Computed values

polar o-phase (Pca21) ZrO2 (010) film with 6 layers of metal ions and vacuum on both sides, bulk P along [001], HCl surface density of 1 per 27 Å² on each of the two faces; r2SCAN+rVV10 (remark: not checked against measurements); interlayer relaxation between cation layers 1 and 2 relative to the bulk (numbered from the surface, averaged over both faces) -1.0 %; interlayer relaxation between cation layers 2 and 3 relative to the bulk (numbered from the surface, averaged over both faces) 0.3 %; interlayer relaxation between cation layers 3 and 4 relative to the bulk (numbered from the surface, averaged over both faces) -0.5 %
a free-standing (201) film of 7 cation layers cut from antipolar orthorhombic (Pbca) Hf0.5Zr0.5O2, indexed on a 10.0 × 5.2 × 5.1 Å cell, Hf and Zr in alternate planes, bare; r2SCAN+rVV10 (remark: this method missed its lab check); deviation of the cation interplanar spacing d_1,2 from its bulk value (planes indexed from the higher-vacuum-level surface) -4.4 %; deviation of the cation interplanar spacing d_2,3 from its bulk value (planes indexed from the higher-vacuum-level surface) -1.2 %; deviation of the cation interplanar spacing d_3,4 from its bulk value (planes indexed from the higher-vacuum-level surface) -0.3 %; deviation of the cation interplanar spacing d_4,5 from its bulk value (planes indexed from the higher-vacuum-level surface) -0.3 %; deviation of the cation interplanar spacing d_5,6 from its bulk value (planes indexed from the higher-vacuum-level surface) -0.4 %; deviation of the cation interplanar spacing d_6,7 from its bulk value (planes indexed from the higher-vacuum-level surface) -4.9 %
free-standing HfO2 slab (parent phase: non-polar orthorhombic Pbcn, orientation: (110), cation layers: 6), 4.9 x 5.7 x 5.2 Å reference cell for hkl, uncovered surfaces; r2SCAN+rVV10 (remark: this method missed its lab check); interlayer relaxation between cation layers 1 and 2 relative to the bulk (numbered from the surface, averaged over both faces) -0.5 %; interlayer relaxation between cation layers 2 and 3 relative to the bulk (numbered from the surface, averaged over both faces) -0.3 %; interlayer relaxation between cation layers 3 and 4 relative to the bulk (numbered from the surface, averaged over both faces) -0.2 %
freestanding (010)-oriented brookite (Pbca) TiO2 film 2 cation layers thick, 9.2 x 5.4 x 5.1 Å reference cell for hkl, uncovered surfaces; r2SCAN+rVV10 (remark: this method missed its lab check; the film left that phase as it relaxed, and what it became depends on the search); interlayer relaxation between cation layers 1 and 2 relative to the bulk (numbered from the surface, averaged over both faces) -12.9 %
a free-standing (0001) film of 6 cation layers cut from wurtzite (P63mc) AlN, 2×2 cell, with 1 × (N³⁻ added on the positive face and N³⁻ taken off on the negative face) per 33 Å² cell; r2SCAN+rVV10 (remark: not checked against measurements); bulk-referenced out-of-plane strain between cation planes 1 and 2 (labeled from the face with positive bound polarization charge) -0.2 %; bulk-referenced out-of-plane strain between cation planes 2 and 3 (labeled from the face with positive bound polarization charge) 0.0 %; bulk-referenced out-of-plane strain between cation planes 3 and 4 (labeled from the face with positive bound polarization charge) -0.1 %; bulk-referenced out-of-plane strain between cation planes 4 and 5 (labeled from the face with positive bound polarization charge) 0.0 %; bulk-referenced out-of-plane strain between cation planes 5 and 6 (labeled from the face with positive bound polarization charge) -1.1 %
(100)-oriented freestanding β-Ga2O3 (C2/m) film 6 cation layers thick, clean surfaces, biaxial strain ε = -2%, indices of the 12.2 × 3.0 × 5.8 Å bulk cell; r2SCAN+rVV10 (remark: this method missed its lab check); interlayer relaxation between cation layers 1 and 2 relative to the bulk (numbered from the surface, averaged over both faces) -0.3 %; interlayer relaxation between cation layers 2 and 3 relative to the bulk (numbered from the surface, averaged over both faces) -0.8 %; interlayer relaxation between cation layers 3 and 4 relative to the bulk (numbered from the surface, averaged over both faces) -0.1 %
free-standing rs-MgO(100) (bulk space group Fm-3m, thickness of 8 cation layers), (2×2) cell, 2 NH3(ads)/35 Å² on each side; r2SCAN+rVV10 (remark: not checked against measurements); interlayer relaxation between cation layers 1 and 2 relative to the bulk (numbered from the surface, averaged over both faces) -0.6 %; interlayer relaxation between cation layers 2 and 3 relative to the bulk (numbered from the surface, averaged over both faces) 0.3 %; interlayer relaxation between cation layers 3 and 4 relative to the bulk (numbered from the surface, averaged over both faces) 0.0 %; interlayer relaxation between cation layers 4 and 5 relative to the bulk (numbered from the surface, averaged over both faces) 0.1 %